{"compound": "Ta2Nb3Te4", "space_group": "Cm", "method": "hybrid DFT (HSE06)", "remark": "doubtful: the cell and its end members may not have kept one structure", "Nb5Te4–Ta5Te4 mixing energy (I4/m endmembers as reference) [meV atom⁻¹]": 9.406}